Calculated properties

Compound  Symmetry  Case  Theory  Result
Mg3CdTe4  P-4m2  (001) surface  the study of adsorption in HSE06 (starting from r2SCAN+rVV10's structures)  oxygen adsorption energy calculated with the HSE06 hybrid functional 1.70 eV; sulfur adsorption energy calculated with the HSE06 hybrid functional 0.62 eV; ΔΔE_ads(O − S) from HSE06 hybrid DFT 1.09 eV
Ca2P2S6  #14  -  r2SCAN+U, at the ground state's structure  estimated E_C − E_5d(Ce³⁺) 1.01 eV
(112) YNiGa4 surface  #63  -  DFT-r2SCAN  E_ad of H using r²SCAN -0.53 eV; E_ad of N using r²SCAN -0.47 eV; difference in adsorption energies (H minus N) at the r²SCAN level -0.06 eV
LaNiC2  #38  -  DFT-r2SCAN  magnetic moment 0.0 μ_B/atom